Calculated properties

crystal  system  theory  remark  E$_{seg}$(9→4), site below a dimer row, negative = favourable [eV]
clean Si(001)-(2×1) under −1.5% biaxial strain  neutral S atom on Si's site, surface supercell of 2.29 nm²  RPBE//r²SCAN+rVV10  r2SCAN+rVV10 missed its lab check; includes a rearrangement of the surface; may include the trapping of the dopant's carrier  -1.48
clean Ge(001)-2×1  neutral S atom on Ge's site, 1.28 nm² cell  HSE06-D3(BJ)//r²SCAN+rVV10  r2SCAN+rVV10 missed its lab check; includes a rearrangement of the surface; its electronic state is in doubt; may include the trapping of the dopant's carrier  -1.39